First-principles data

* Cs2RbPb2Cl7 [I4/mmm]: r²SCAN+rVV10 energy offset between the first and second valence bands 0.29 eV
* In4IBr3 [Cmmm]: r²SCAN+rVV10 calculated bandgap 1.0 eV
* YInSi [Cmcm]: DFT (r2SCAN) 44 component of the elastic stiffness tensor in Voigt notation 7.3 GPa, 55 component of the elastic stiffness tensor in Voigt notation 62.6 GPa, 66 component of the elastic stiffness tensor in Voigt notation 12.1 GPa
* K2PbPuS4 [P2/m]: r²SCAN+rVV10 magnetization M 0.0 μB per atom
* Zr4ZnSnC2 [P-6m2]: DFT (r2SCAN) Fermi-level DOS including spin-orbit effects 0.48 per eV per atom
* NiN2S2 [C2/m]: r²SCAN+rVV10 first-neighbor distance r(N–N) 1.09 Å, shortest Ni–S bond length 2.25 Å
* Ni3Ga [P63/mmc]: r²SCAN with spin–orbit coupling orbital magnetic moment of nickel with spins along [210] 0.023 μB, m_orb(Ni) for M ∥ b 0.023 μB
* Cr2CoRh [Pmmm]: DFT (r2SCAN) plasma frequency 3.72 eV, vF,rms 2.83 ×10⁵ m/s, ρ0λ product 10.8 ×10⁻¹⁶ Ω m², plasma frequency along the direction where it is lowest 3.07 eV, largest intraband plasma frequency 4.38 eV, product of bulk resistivity and mean free path (ρ0λ) along the optimal axis 7.76 ×10⁻¹⁶ Ω m²
* SmIrIn2 [Cmcm]: DFT (r2SCAN) Sm 5d orbital occupancy per atom 2.1, centroid of the occupied Sm 5d PDOS (EF = 0) -2.62 eV, Ir 5d orbital occupancy per atom 8.1, centroid of the occupied Ir 5d PDOS (EF = 0) -2.42 eV, In 5s orbital occupancy per atom 1.1, centroid of the occupied In 5s PDOS (EF = 0) -6.14 eV
* Y5Al2Bi2 [Cmce]: r²SCAN+rVV10 Fermi-level DOS including spin-orbit effects 0.32 per eV per atom
* UCo3B2 [P6/mmm]: DFT (r2SCAN) avg. Bader vol. (U) 17.2 Å^3, avg. Bader vol. (Co) 10.2 Å^3, avg. Bader vol. (B) 8.0 Å^3
* protactinium [Fm-3m]: DFT (r2SCAN) bare conduction-electron plasma energy Ep 8.68 eV, lowest plasmon energy 13.51 eV, −ε1/ε2 at 633 nm 0.45, αs (opaque sample) 25 %, T_lum (film thickness 10 nm) 9 %, average interband dielectric loss factor ε″ over the 800–2500 nm band 52